Computed values

monoclinic Ca3LaRh4Sn8 intermetallic in #8
functional: r²SCAN
DOS within ~0.4 eV of EF: 0.388 states/eV per atom

monoclinic ordered Ca2Sn0.5Ge0.5Te3 in #12
functional: r²SCAN
E_form: -1.29 eV/atom

monoclinic calcium lutetium titanium phosphide (CaLu2TiP4) in #10
functional: SCAN+rVV10
DOS within ~0.2 eV of EF: 0.155 states/eV per atom

cubic RuVCoGa intermetallic in #216
functional: MACE-MPA-0 (machine-learned potential)
longitudinal acoustic velocity (polycrystalline average): 5.932 km/s
vt (polycrystal): 2.982 km/s
θD from elastic constants: 425.2 K

monoclinic MnPdS3Se in #8, under uniaxial strain of +0.8% in the [010] direction
functional: M06-SX
magnetic moment: 0.50 μB/atom

orthorhombic WAu3 intermetallic in #59, under uniaxial strain of +1.5% in the [010] direction
functional: OFR2
mean atomic volume: 16.7 Å^3/atom

wurtzite CGe
functional: LDA (VWN)
calculated band gap: 2.28 eV

monoclinic ordered AlSe0.5S0.5 in #11, at the lattice parameters of Ga2SeS
functional: LDA
hole conductivity effective mass (directional harmonic mean): 0.439 m_e